First-principles data

Q: What does hybrid DFT (HSE06) give for LiZrCu4 [F-43m]?
A: The electronic DOS in a window of about ±0.2 eV centered on the Fermi energy is 0.400 states/eV per atom.

Q: What does r2SCAN-L give for MgSn2Bi2 [Cmc2_1]?
A: The electronic DOS in a window of about ±0.2 eV centered on the Fermi energy is 0.416 states/eV per atom.

Q: What does DFT (r2SCAN) give for Ti3Ru [Fm-3m] (pressurized to 7.5 GPa)?
A: The electronic DOS in a window of about ±0.2 eV centered on the Fermi energy is 0.729 states/eV per atom, the mean magnitude of the group velocity on the Fermi surface is 4.150 10⁵ m/s, the spin polarization near the Fermi level is -2.12 % and the max. atomic spin moment m_s is 1.223 μB.

Task: estimate the DFT (r2SCAN) result for InGaSb2 [P4/mmm] (under uniaxial strain of +2% in the [110] direction).
Answer: electronic DOS in a window of about ±0.2 eV centered on the Fermi energy 0.557 states/eV per atom and mean magnitude of the group velocity on the Fermi surface 8.709 10⁵ m/s